Calculated properties

We ran PBEsol on a (10-11)-oriented Li2BaCd2Ge2 surface in R-3m, no. 166 (11.7 Å thick layer) and found that its WF is 3.6 eV.

When a lead dopant on an indium site (site 6 of 6) in In3P2Sb in Cm, no. 8 (1-in-18 replacement) is calculated with PBEsol (remark: doubtful), the energy of substitution is 1.0 eV.

When the (110) surface of Cs2Ni3S4 in Fmmm (10.1 Å film) is calculated with HSE06, the net magnetic moment μ is 0.1 μ_B/atom.

We ran r2SCAN on a (101)-oriented Sc2HfP2 surface in P4/mbm, no. 127 (12.7 Å thick layer) and found that its WF is 3.7 eV.

We ran rev-vdW-DF2 on discandium trisulfide (Sc2S3) in P-3m1, no. 164 and found that its electron effective mass m* is 0.65 mₑ.

We ran LDA on an aluminum dopant on an indium site (4-fold site) in In3S4 in I41/amd, no. 141 (1-in-12 replacement) and found that its mean density of states in a window of roughly ±0.4 eV centred on EF is 0.233 states/eV per atom.

We ran N12 on the neutral hydrogen vacancy in NaCaIrH6 in F-43m, no. 216 (72-atom host supercell) and found that its total spin moment ms of the cell is 0.960 μB and its maximum local spin moment is 0.310 μB.

When TaTi2Ni3Al18 in C2, no. 5 is calculated with HSE06, the formation enthalpy is -0.3 eV/atom.

When a neutral native tantalum interstitial in MoTaS2Se2 in P-6m2, no. 187 (vs. pure elements, 24 atoms/cell) is calculated with r²SCAN+D3(BJ), the formation energy is 0.3 eV.

When a (110)-oriented Pt3Cu2 surface in P4/m, no. 83 (17.2 Å thick layer) is calculated with BEEF-vdW, the mean density of states in a window of roughly ±0.2 eV centred on EF is 0.936 states/eV per atom.

We ran HSE06 on neutral antimony on the aluminum site (site 1 of 2) in In2GaAl3Sb6 in Pmm2, no. 25 (48-atom host supercell) and found that its calculated width of the largest electronic gap close to EF is 0.478 eV and its calculated HOMO-LUMO gap is 0.478 eV.

When B2NP in R3m, no. 160 is calculated with r2SCAN, the calculated bandgap is 0.5 eV.

When a (110)-oriented MoCu4 surface in I4/mmm, no. 139 (7.2 Å thick layer) is calculated with PBEsol, the surface energy is 2.1 J m⁻².

We ran GAM on a (0001)-oriented Ti6Al2O surface in P-3m1, no. 164 (18.5 Å thick layer) and found that its WF is 4.4 eV.

When the (101) surface of Zr5AgIn4 in P4/mmm (9.2 Å film) is calculated with r²SCAN+rVV10, the surface energy is 1.9 J m⁻².

When P substituting for Se (next to 4 Mg) in Mg2HgZn2Se5 in I-4m2 (1 in 25) is calculated with r2SCAN, the a-axis lattice constant is 4.129 Å, the lattice parameter c is 29.73 Å, the average nearest-neighbor distance at the 4-coordinate dopant site is 2.470 Å and the relative change in mean atomic volume is -0.284 %.